First-principles data

PtAu2F8 [P-1] by r²SCAN+rVV10 -> dE_g/dP 50.3 meV/GPa, computed derivative of the band gap with respect to ln V -2.13 eV, computed hydrostatic deformation potential of the lowest direct gap (dE/d ln V) -2.21 eV, bulk modulus under hydrostatic loading 42.4 GPa
BaSr₃Co₄O₁₂ [P1] by r²SCAN+U -> dE_g/dP -17.9 meV/GPa, computed derivative of the band gap with respect to ln V 1.55 eV, computed hydrostatic deformation potential of the lowest direct gap (dE/d ln V) 1.53 eV, log-log slope of magnetic moment versus volume 0.62, bulk modulus under hydrostatic loading 86.8 GPa
heidornite (Na₂Ca₃B₅O₈(SO₄)₂(OH)₂Cl) by r2SCAN -> dE_g/dP 89.9 meV/GPa, computed derivative of the band gap with respect to ln V -5.07 eV, computed hydrostatic deformation potential of the lowest direct gap (dE/d ln V) -5.03 eV, bulk modulus under hydrostatic loading 56.4 GPa
RaMnP₂O₇ [P1̄] by r²SCAN+U -> dE_g/dP 42.3 meV/GPa, computed derivative of the band gap with respect to ln V -2.05 eV, computed hydrostatic deformation potential of the lowest direct gap (dE/d ln V) -2.18 eV, log-log slope of magnetic moment versus volume 0.01, bulk modulus under hydrostatic loading 48.5 GPa
Ca₂(CN₂)F₂ [P3̄m1] by r2SCAN -> dE_g/dP 44.3 meV/GPa, computed derivative of the band gap with respect to ln V -3.53 eV, computed hydrostatic deformation potential of the lowest direct gap (dE/d ln V) -3.53 eV, bulk modulus under hydrostatic loading 79.7 GPa
Ba₃In₂MoO₉ [P3̄m1] by r2SCAN -> dE_g/dP -13.0 meV/GPa, computed derivative of the band gap with respect to ln V 1.84 eV, computed hydrostatic deformation potential of the lowest direct gap (dE/d ln V) 1.74 eV, bulk modulus under hydrostatic loading 141 GPa
InSbSe [Cm] by r²SCAN+rVV10 -> dE_g/dP -4.9 meV/GPa, computed derivative of the band gap with respect to ln V 0.15 eV, computed hydrostatic deformation potential of the lowest direct gap (dE/d ln V) -0.66 eV, bulk modulus under hydrostatic loading 31.0 GPa
Sr₂RhTaO₆ [I4/m] by r2SCAN -> dE_g/dP 15.3 meV/GPa, computed derivative of the band gap with respect to ln V -2.82 eV, computed hydrostatic deformation potential of the lowest direct gap (dE/d ln V) -2.87 eV, bulk modulus under hydrostatic loading 185 GPa
Ca₃Ni₃PdO₈ [R3̄m] by r²SCAN+U -> dE_g/dP -15.1 meV/GPa, computed derivative of the band gap with respect to ln V 2.14 eV, computed hydrostatic deformation potential of the lowest direct gap (dE/d ln V) 1.88 eV, log-log slope of magnetic moment versus volume -0.01, bulk modulus under hydrostatic loading 142 GPa
NaEr(SO4)2 [P21/m] by r2SCAN (remark: 4f levels left out) -> dE_g/dP -24.6 meV/GPa, computed derivative of the band gap with respect to ln V 0.93 eV, computed hydrostatic deformation potential of the lowest direct gap (dE/d ln V) 1.32 eV, bulk modulus under hydrostatic loading 38.0 GPa
La2Pt2O7 [Fd-3m] by r2SCAN -> dE_g/dP 11.9 meV/GPa, computed derivative of the band gap with respect to ln V -2.29 eV, computed hydrostatic deformation potential of the lowest direct gap (dE/d ln V) -3.06 eV, bulk modulus under hydrostatic loading 192 GPa
AgC₂N₂H₄S [P1̄] by r²SCAN+rVV10 -> dE_g/dP 10.1 meV/GPa, computed derivative of the band gap with respect to ln V -0.22 eV, computed hydrostatic deformation potential of the lowest direct gap (dE/d ln V) 0.48 eV, bulk modulus under hydrostatic loading 21.6 GPa
Bi4MgS7 [Cm] by r²SCAN+rVV10 -> dE_g/dP -37.1 meV/GPa, computed derivative of the band gap with respect to ln V 1.40 eV, computed hydrostatic deformation potential of the lowest direct gap (dE/d ln V) 1.40 eV, bulk modulus under hydrostatic loading 37.8 GPa
C₅H₉ErN₂O₈ [C222₁] by r²SCAN+rVV10 (remark: 4f levels left out) -> dE_g/dP -22.1 meV/GPa, computed derivative of the band gap with respect to ln V 1.00 eV, computed hydrostatic deformation potential of the lowest direct gap (dE/d ln V) 0.47 eV, bulk modulus under hydrostatic loading 44.9 GPa
elpasolite K₂NaFeF₆ by r²SCAN+U -> dE_g/dP -5.4 meV/GPa, computed derivative of the band gap with respect to ln V 0.28 eV, computed hydrostatic deformation potential of the lowest direct gap (dE/d ln V) 0.28 eV, log-log slope of magnetic moment versus volume 0.00, bulk modulus under hydrostatic loading 50.7 GPa
Ba₃SiS₅ [Pnma] by r²SCAN+rVV10 -> dE_g/dP -1.8 meV/GPa, computed derivative of the band gap with respect to ln V 0.08 eV, computed hydrostatic deformation potential of the lowest direct gap (dE/d ln V) 0.08 eV, bulk modulus under hydrostatic loading 45.1 GPa
AlNbBr₈ [Cmcm] by r²SCAN+rVV10 -> dE_g/dP -111 meV/GPa, computed derivative of the band gap with respect to ln V 1.23 eV, computed hydrostatic deformation potential of the lowest direct gap (dE/d ln V) 1.22 eV, bulk modulus under hydrostatic loading 11.1 GPa
TiSb₃(PO₄)₆ [R3] by r²SCAN+U -> dE_g/dP 2.8 meV/GPa, computed derivative of the band gap with respect to ln V -0.15 eV, bulk modulus under hydrostatic loading 55.0 GPa
Cd₃ZnSe₄ [P4̄3m] by r²SCAN+rVV10 -> dE_g/dP 46.4 meV/GPa, computed derivative of the band gap with respect to ln V -2.65 eV, computed hydrostatic deformation potential of the lowest direct gap (dE/d ln V) -2.65 eV, bulk modulus under hydrostatic loading 57.1 GPa
CuSb₂F₈ [C2/m] by r²SCAN+rVV10 -> dE_g/dP -54.3 meV/GPa, computed derivative of the band gap with respect to ln V 1.47 eV, computed hydrostatic deformation potential of the lowest direct gap (dE/d ln V) 1.57 eV, log-log slope of magnetic moment versus volume 0.02, bulk modulus under hydrostatic loading 27.1 GPa
C₁₂H₁₁ClO [Cc] by r²SCAN+rVV10 -> dE_g/dP -194 meV/GPa, computed derivative of the band gap with respect to ln V 2.43 eV, computed hydrostatic deformation potential of the lowest direct gap (dE/d ln V) 2.43 eV, bulk modulus under hydrostatic loading 12.5 GPa
YSc₂AlS₆ [R3] by r2SCAN -> dE_g/dP -10.1 meV/GPa, computed derivative of the band gap with respect to ln V 0.89 eV, computed hydrostatic deformation potential of the lowest direct gap (dE/d ln V) -0.34 eV, bulk modulus under hydrostatic loading 87.7 GPa
CaGa₄O₇ [C2/c] by r2SCAN -> dE_g/dP 38.2 meV/GPa, computed derivative of the band gap with respect to ln V -4.33 eV, computed hydrostatic deformation potential of the lowest direct gap (dE/d ln V) -4.33 eV, bulk modulus under hydrostatic loading 113 GPa
Cs₂CoS₂ [Ibam] by r²SCAN+rVV10 -> dE_g/dP -40.9 meV/GPa, computed derivative of the band gap with respect to ln V 1.04 eV, computed hydrostatic deformation potential of the lowest direct gap (dE/d ln V) 0.93 eV, log-log slope of magnetic moment versus volume 0.18, bulk modulus under hydrostatic loading 25.4 GPa